Simulation summary

Li4CuNF2 [Immm]; r2SCAN meta-GGA; hole effective mass mh* harmonically averaged over directions 0.953 m₀